{"compound": "barium copper tin antimonide (BaCuSnSb)", "space_group": "No. 63", "system": "(0 0 1) face, thickness t = 12.0 Å", "method": "DFT-r2SCAN", "vacuum work function [eV]": 3.50}
{"compound": "La-Pt-In compound La3Pt2In3", "space_group": "No. 189", "system": "(10-10) face, thickness t = 6.7 Å", "method": "optPBE-vdW", "vacuum work function [eV]": 3.20}
{"compound": "SrNiTeO6", "space_group": "No. 149", "system": "point defect Ar_i^{×}, 27-atom cell, chemical potentials of the pure elements", "method": "DFT-HSE06", "defect formation enthalpy ΔHf [eV]": 4.22}
{"compound": "Fe4RhPt", "space_group": "F-43m", "system": "neutral Fe-on-Pt antisite, 24-atom cell, from the pure elements", "method": "DFT-PBEsol", "defect formation enthalpy ΔHf [eV]": 0.94}